{"formula": "amorphous ternary oxide containing indium and zinc in a mole ratio of 1 to 5", "case": "O atom (bonded to 1 In and 3 Zn; 2.60 Å from the defect) at an O vacancy holding two H (charge +2; as one H on metal and a hydroxyl; the missing O was bonded to 2 In and 2 Zn; nearest metals Zn at 1.8 Å, In at 2.4 Å, In at 2.4 Å, Zn at 2.8 Å and Zn at 3.6 Å)", "xc": "LAK on r²SCAN geometries", "remark": "such values missed their lab check; a learned potential made the glass", "NQCC C_Q for ¹⁷O [MHz]": 2.20}
{"formula": "CuAu-I ordered InGaAs2", "sg": "P-4m2", "case": "S on As's site next to interstitial H, an ordered alloy, in its lowest form at each charge", "xc": "r²SCAN", "remark": "not checked against measurements", "relaxation volume in charge state 0 [Å^3]": 4.7, "strain derivative of the formation energy in charge state 0 under tensile biaxial strain in the (001) plane [meV/%]": -36, "minimum strain derivative of the defect formation energy over orientations, uniaxial tension along [100] of the tetragonal cell, charge state 0 [meV/%]": -40, "max. dE_f/dε over orientations (uniaxial stress ∥ [100], tetragonal cell, tensile ε > 0, q = 0) [meV/%]": 4}
{"formula": "added La atom in a-WO₃", "case": "electron chemical potential at midgap", "xc": "r²SCAN+rVV10 on r²SCAN geometries", "remark": "not checked against measurements; a learned potential made the glass", "ground-state charge state [e]": 3}
{"formula": "WC", "sg": "No. 187", "case": "Brᵢ, energetically most favorable site, Br supplied by HBr precursor, H₂ given off", "xc": "PBEsol on rescaled r²SCAN geometries", "remark": "not checked against measurements; the small cell strains the interstitial, raising its energy", "solution energy without ZPE correction [eV]": 10.83, "solution energy with zero-point vibrational energy (ZPVE) evaluated at the r2SCAN level [eV]": 10.86}
{"formula": "amorphous oxide with a metal composition of In:Ga:Zn = 1:1:2", "case": "O atom (bonded to 1 In, 1 Ga and 2 Zn at 1.82 to 2.12 Å), undefected host, quenched structure no. 8", "xc": "HSE06 on r²SCAN geometries", "remark": "such values missed their lab check; a learned potential made the glass", "NQCC C_Q for ¹⁷O [MHz]": -1.73}
{"formula": "a-HfO₂ with F coverage of 6.7 nm⁻²", "case": "O atom (bonded to C, and to Hf of the surface; accepting an H bond from O) of intact adsorbed acetylacetone (enol), adsorbed at an areal density of 0.84/nm²", "xc": "r²SCAN on r²SCAN+rVV10 geometries", "remark": "one small patch, and a learned potential made the glass; the surface is metastable, as it has a lower form", "initial-state Bader charge of O (no core hole) [e]": -1.24, "Bader charge on core-ionised O, counting the hole's positive charge [e]": -0.75, "gain in QTAIM electron population of the adsorbate due to the core hole (exaggerates the charge transfer)": 0.12}
{"formula": "beta-Si3N4", "sg": "P63/m", "case": "C on Si's site next to a vacancy of N, on the N site with 3 Si neighbours at a mean 1.73 Å, net spin 1 μB at charge 0 and 0 μB at charge -1, in a metastable form at charge -1", "xc": "HISS", "remark": "such values missed their lab check", "PL band width W(0 K) for hole capture by the -1 state [eV]": 0.78}
{"formula": "rock-salt MgO", "case": "Ag(Mg), charge +2, spin 1/2, about D4h symmetry, nucleus: Mg with 6 O at 2.05 to 2.17 Å, 3.03 Å from the atom with the most spin, mean of 8 alike", "xc": "r²SCAN on HSE06 geometries", "remark": "the isotropic part lacks core polarization", "²⁵Mg Fermi contact term a_iso [MHz]": 0.72, "axial component b of the ²⁵Mg hyperfine tensor (A_∥ = A_iso + 2b) [MHz]": -0.09}
{"formula": "amorphous form of Ga₂O₃", "case": "O atom (bonded to 3 Ga; 2.74 Å from the defect) (the higher in shift of 2 such) at interstitial H (charge -1; as H on metal; nearest metals Ga at 1.6 Å, Ga at 1.8 Å, Ga at 2.8 Å, Ga at 2.8 Å and Ga at 3.0 Å)", "xc": "r²SCAN", "remark": "not checked against measurements; a learned potential made the glass; usually not the lowest form at this charge; includes a lasting rearrangement of the glass; without the cell's charged background, about 0.2 eV higher per unit of positive charge; with the core hole its sign may differ", "O 1s binding energy shift in the initial-state approximation, relative to the O mean in the pristine film [eV]": 0.11, "defect-induced initial-state shift in the O 1s binding energy of the same atom [eV]": -0.08}
{"formula": "HfN", "sg": "No. 225", "case": "random distribution of W on the Hf sublattice, Hf-site fraction 24%, overall site fraction 12.0/100, no phonons, direction-averaged", "xc": "r²SCAN + Kubo-Greenwood on PBEsol geometries", "residual electrical resistivity [μΩ cm]": 169, "residual electrical resistivity normalized by defect concentration [μΩ cm per % of sites]": 14}
{"formula": "pristine (100) facet of Cu", "case": "ordered monolayer of the phosphonic acid C11H23O3P (R-PO(OH)2 → RPO3H* + ½ H2, R = undec-10-enyl)", "xc": "optB88-vdW on rev-vdW-DF2 geometries", "remark": "not checked against measurements; a small difference, which magnifies errors; at one density or more, a proton has passed between the heads, so the equation gives their average form", "differential reaction energy per molecule from 4.51 to 5.26 molecules/nm² (negative = favorable) [eV]": -2.6}
{"formula": "Sn replacing Al at the (211) twin in θ-phase CuAl₂", "case": "boundary loaded with 1.36 solute atoms per nm²", "xc": "r²SCAN", "remark": "may include another fault beside the boundary", "minimum Sn–Cu separation [Å]": 2.60, "minimum Sn–Al separation [Å]": 2.81, "Bader partial charge on the Sn solute [e]": -0.44, "segregation-induced normal expansion of the grain boundary, relative to the undecorated boundary [Å]": 0.06}
{"formula": "low-density amorphous InGaZnO₄ (5.53 g/cm³)", "case": "O atom (bonded to 3 In; to 4 In without the defect; 2.52 Å from the defect) at an O vacancy holding two H (charge 0; as two H on metals; the missing O was bonded to 3 In and 1 Ga; nearest metals Ga at 1.9 Å, In at 2.3 Å, In at 2.4 Å, In at 2.8 Å and Zn at 3.3 Å)", "xc": "HSE06 on r²SCAN geometries", "remark": "such values missed their lab check; a learned potential made the glass; includes a lasting rearrangement of the glass", "NQCC C_Q for ¹⁷O [MHz]": -4.37}
{"formula": "gas-phase dissociation TeH(SMe)⁺ → TeH + SMe⁺ (rearranged)", "xc": "ωB97M-V//ωB97X-D3(BJ)", "remark": "not checked against measurements", "E_diss at 0 K [eV]": 1.77}
{"formula": "wurtzite GaN", "sg": "P63mc", "case": "B on Ga's site next to a vacancy of Ga, charge 0, C1 symmetry, local vibrational mode: the 4th highest of 6, in a phonon gap", "xc": "r²SCAN", "remark": "the ground state's spin is unsure", "fraction of the mode's kinetic energy localized on the defect's B atom": 0.23, "KE(N)/KE(mode) for N at 1.65 Å from defect B (higher ratio of 2 such atoms)": 0.19, "fraction of the mode's kinetic energy on one N atom 1.67 Å from the defect B atom": 0.15, "fraction of the mode's kinetic energy on an N atom 1.65 Å from the defect's B (smaller fraction of 2 such atoms)": 0.12, "fraction of the mode's kinetic energy on one N atom 1.59 Å from the defect B atom": 0.12, "inclination to the c axis of the motion of the boron atom in the defect [°]": 45}
{"formula": "dried non-crystalline SiO₂ with strained, surface-exposed Si and free OH at an areal density of 1.4 nm⁻²", "case": "C atom (in C3H8N; bonded to 2 H, N and C; one of 2 alike) of reacted Hf(NEtMe)4 (split into C6H16HfN2 (on O and Si) and 2 × C3H8N (on Si)), adsorbed at an areal density of 0.69/nm²", "xc": "r²SCAN ΔSCF on r²SCAN+rVV10 geometries", "remark": "not checked against measurements; one small patch, and a learned potential made the glass; the surface is metastable, as it has a lower form; other products may be lower", "C 1s CLS relative to C bonded to 2 H, one N and one C in an isolated Hf(NEtMe)4 molecule [eV]": 0.29}